{"formula": "monoclinic Nb10Mo", "sg": "C2/m, monoclinic", "xc": "MACE-MPA-0 (machine-learned potential)", "formation energy from the elements [eV/atom]": -0.02}
{"formula": "rhombohedral Ba3W2O9", "sg": "R-3m, rhombohedral", "xc": "r²SCAN", "formation energy from the elements [eV/atom]": -2.94}
{"formula": "monoclinic Co3AuIn5Sn3", "sg": "Cm, monoclinic", "xc": "GGA-PBEsol", "formation energy from the elements [eV/atom]": -0.07}
{"formula": "orthorhombic Nb6MoPd", "sg": "Cmmm, orthorhombic", "xc": "HSE", "remark": "doubtful: it includes the strain energy of another functional's geometry", "formation energy from the elements [eV/atom]": -0.16}
{"formula": "rhombohedral Ru3Ir2Co2", "sg": "R-3m, rhombohedral", "xc": "GGA-PBEsol", "formation energy from the elements [eV/atom]": 0.12}
{"formula": "CoNiZnO4", "sg": "Imma", "xc": "GGA-PBEsol", "formation energy from the elements [eV/atom]": -1.19}
{"formula": "orthorhombic MgTiO3 (magnesium metatitanate)", "sg": "Cmcm, orthorhombic", "xc": "SevenNet-0 (machine-learned potential)", "formation energy from the elements [eV/atom]": -2.88, "observed": "MgTiO3 (geikelite, R-3): formation enthalpy = -1572.8 kJ/mol (298.15 K)"}
{"formula": "Co3Pd2Si5", "sg": "P4/mmm", "xc": "GGA-PBEsol", "formation energy from the elements [eV/atom]": -0.44}
{"formula": "hexagonal InTe2", "sg": "P6_3/mmc, hexagonal", "xc": "rVV10", "formation energy from the elements [eV/atom]": -0.05}
{"formula": "cubic ZrTi3N4", "sg": "Pm-3m, cubic", "xc": "PET-MAD-S 1.6 (machine-learned potential)", "formation energy from the elements [eV/atom]": -1.92}
{"formula": "orthorhombic La2Sc2HfZrPt4", "sg": "C222, orthorhombic", "xc": "r²SCAN", "formation energy from the elements [eV/atom]": -1.06}
{"formula": "tetragonal Na2SrSiSe4", "sg": "I-42m, tetragonal", "xc": "PET-OMat-S (machine-learned potential)", "formation energy from the elements [eV/atom]": -1.13}
{"formula": "Mn2Li3Au3", "sg": "Pmmm", "xc": "GGA-PBEsol", "remark": "not the ground state", "formation energy from the elements [eV/atom]": -0.13}
{"formula": "In3AlNP3", "sg": "P3m1", "xc": "MS-B86bl", "formation energy from the elements [eV/atom]": -0.11}
{"formula": "cubic Cs2ReCl6 (cesium hexachlororhenate(IV))", "sg": "Fm-3m, cubic", "xc": "HSE", "formation energy from the elements [eV/atom]": -1.49}
{"formula": "Zr2InN MAX phase", "xc": "DFT-LDA", "remark": "doubtful: it includes the strain energy of another functional's geometry", "formation energy from the elements [eV/atom]": -1.35}
{"formula": "tetragonal Ge4SSeTe2", "sg": "P4/mmm, tetragonal", "xc": "r²SCAN", "formation energy from the elements [eV/atom]": 0.00}
{"formula": "tetragonal WPt4Ag3", "sg": "I4/mmm, tetragonal", "xc": "optB88-vdW", "remark": "doubtful: it includes the strain energy of another functional's geometry", "formation energy from the elements [eV/atom]": -0.01}
{"formula": "trigonal Co2N (dicobalt nitride)", "sg": "P-31m, trigonal", "xc": "MS0", "remark": "doubtful: it includes the strain energy of another functional's geometry", "formation energy from the elements [eV/atom]": 0.26}
{"formula": "orthorhombic CaRhCoSnSi", "sg": "Imm2, orthorhombic", "xc": "SevenNet-0 (machine-learned potential)", "formation energy from the elements [eV/atom]": -0.62}
{"formula": "tetragonal MnFeCoPt", "sg": "I-4m2, tetragonal", "xc": "TM", "remark": "not the ground state", "formation energy from the elements [eV/atom]": -0.04}
{"formula": "rhombohedral InGa2BSb4", "sg": "R3m, rhombohedral", "xc": "GGA-PBEsol", "formation energy from the elements [eV/atom]": 0.18}
{"formula": "triclinic C8H24N6NiO4", "sg": "P-1, triclinic", "xc": "HSE", "remark": "doubtful: it includes the strain energy of another functional's geometry", "formation energy from the elements [eV/atom]": -0.27}
{"formula": "Mg3Y3PtAuAl", "sg": "P-6", "xc": "WC", "remark": "doubtful: it includes the strain energy of another functional's geometry", "formation energy from the elements [eV/atom]": -0.66}